Calculated properties

cubic diamond (C), point defect N_i, charge +1, C2 but nearly C2v symmetry, local vibrational mode: the 2nd highest of 3, mostly of atoms other than the defect's N by HSE06 at r2SCAN's lattice => ω_harm 1572 cm⁻¹
H-capped GaP(001)-2×2, reaction Al(CH3)3(g) + H* → Al(CH3)2* + CH4(g) (exchange with a surface group; the molecule's C atom bonds to the surface group's H atom, and the rest of the molecule stays on the surface) at a surface P atom, one H per dimer, 1.18 nm² cell by r2SCAN+rVV10 (remark: not checked against measurements) => ΔE‡ (from the adsorbed state) 0.83 eV, ΔE_TS with reactants at infinite separation as reference -0.21 eV, energy barrier of the reverse surface reaction, from adsorbed products 0.93 eV
amorphous Al2O3 with 7.2 OH/nm², bis(tert-butylimido)bis(dimethylamido)molybdenum adsorbed on a full inhibitor layer of bis(dimethylamino)dimethylsilane (bound by SiMe2(NMe2)2 + H* → SiC4H12N* + C2H7N; 1.8 per nm²), less one molecule per cell,, in-plane cell area 1.11 nm², pressure of the gas 10 Pa by transition-state theory on rev-vdW-DF2//r2SCAN+rVV10 (remark: not checked against measurements; crowded by its periodic images; it binds more strongly between the inhibitors; one patch of a glass that a learned potential made; rates may be too high at low temperature; the slab has a lower form; with estimated vibrations) => log₁₀ of the equilibrium fractional surface coverage of the undissociated molecule at 250 °C, reactions excluded -6.1
reaction H2O + GeH(GeH3)(SiH3)2 → GeH4 + GeH(OH)(SiH3)2 in aqueous solution, purely implicit solvation in pure water, undissociated molecules at 1 M by LC-ωPBE-D3(BJ)/SMD//B3LYP-D4 (remark: checked against only a few measurements) => Δ_rG(25 °C) 26.3 kJ mol⁻¹
S solute at the (11-23)[1-100] symmetrical tilt grain boundary in hcp Ru, one Ru atom replaced by solute per 0.83 nm² of GB, 1.2 Å from the boundary plane by r2SCAN meta-GGA (remark: this method missed its lab check) => solute binding energy relative to a substitutional site in bulk Ru, negative if bound -1.91 eV
clean C54-TiSi2(001), surface Ti atom (bonded to 8 Si, and to Cl of the adsorbate; 0.1 Å above the adsorbate-free surface's top heavy atom) beside intact adsorbed AlMe2Cl, surface coverage 0.64 nm⁻² by r2SCAN on r2SCAN+rVV10 geometries (remark: the thin slab distorts; the surface is metastable, as it has a lower form; at best metastable, as a reacted form is lower) => Ti Bader charge (ground state) 1.32 e, net Bader charge of the core-ionized titanium atom, core-hole charge included 0.92 e
TiAlN2 (space group I41/amd), H migration by the interstitial mechanism, no tunneling, in the slowest direction, along [001] by PBEsol + harmonic transition-state theory on rescaled r2SCAN geometries and vibrations (remark: not checked against measurements; most of the impurity would be trapped at vacancies, so a measured diffusivity would be lower) => log10 of the diffusion coefficient in m²/s at 100 °C -9.9, log10 of the diffusion coefficient in m²/s at 400 °C -8.4, log10 of the diffusion coefficient in m²/s at 800 °C -7.7, activation energy for diffusion from the Arrhenius slope at 400 °C 0.24 eV, log10 of the diffusion pre-exponential factor D_0 (m²/s) at 400 °C -6.5
gas-phase dissociative attachment (e + Nb(OH)4 → OH⁻ + Nb(OH)3) by PBE0-D3(BJ)//ωB97X-D3(BJ) (remark: not checked against measurements; a ground state's spin is unsure) => thermodynamic energy threshold E_thr at 0 K 3.00 eV
the Σ21 (4-21)[11-2] symmetric tilt grain boundary in CsCl-type RuAl by r2SCAN meta-GGA (remark: not checked against measurements) => work of separation of the interface 3.71 J/m^2
MoCpCl adsorbed on Mo(110) by RPBE//rev-vdW-DF2 (remark: the same calculation in rev-vdW-DF2 missed its lab check) => formation energy referenced to solid Mo and gas-phase CH4, HCl and H2 4.68 eV
exit-channel complex of the gas-phase MoCl4 + CH3 → MoCl3 + CH3Cl abstraction, quartet spin state by PBE0-D3(BJ)//ωB97X-D3(BJ) (remark: not checked against measurements) => ΔH_298 with respect to the isolated reactants -43.7 kJ mol⁻¹
ligand substitution in aqueous medium ([WO2(OH)2(H2O)2] + C4H6O6 ⇄ [WO(C4H4O6)(OH)2(H2O)] + 2 H2O), ligand, in any protonation state: L-tartrate by ωB97M-V/SMD//B3LYP-D4 with no outer waters (remark: not checked against measurements, and ωB97M-V/SMD's mean absolute error on binding constants is 8.1 log units) => decimal logarithm of the equilibrium constant K at 25 °C 4.4, standard Gibbs free energy change for the reaction at 25 °C -25.3 kJ mol⁻¹